compound	symmetry	system	method	remark	surface energy [J/m2]
Ca15ScSbO3(SeO3)15	P1	(100) surface	r²SCAN	-	0.24
Zr4SiC3	P63/mmc, no. 194	(10-10) face	r²SCAN	-	1.90
Hg2CdSeS2	Imm2	(130) surface	r²SCAN	-	0.29
MoTa3PtBi11O28	P1, no. 1	(1-10) face	r²SCAN	perhaps lowered by a distortion	0.70
Ga18GdB5N24	P1, no. 1	(001) face	r²SCAN	-	1.30
Sn2Ba5O9	C2/m, no. 12	(40-1) face	r²SCAN	-	0.78
Mg3YCaLiN4	Pc, no. 7	(101) face	r2SCAN+rVV10	-	1.48
WMoTeSe3	Pmn21	(021) surface	r²SCAN	may be polar	0.79
Pb2HfS4	Pbam	(100) surface	r2SCAN+rVV10	perhaps lowered by a distortion	0.43
PbCu16Cd8Si7Te8S24	Cm	(111) surface	r²SCAN	-	0.39
Cu3Mg	R3m, no. 160	(11-26) face	r²SCAN	-	1.43
Sc3LiO4	I4/mmm, no. 139	(001) face	r²SCAN	-	1.12
Cu2K4Te2S	P-1, no. 2	(011) face	r²SCAN	-	0.21
Ga3P6N13	R3m, no. 160	(11-20) face	r²SCAN	-	2.46
ZnNi2Sr2Na	P-3m1, no. 164	(0001) face, nonmagnetic calculation	r2SCAN+rVV10	-	0.28
Ta2InBa4TlO12	I41/a, no. 88	(110) face	r²SCAN	-	1.16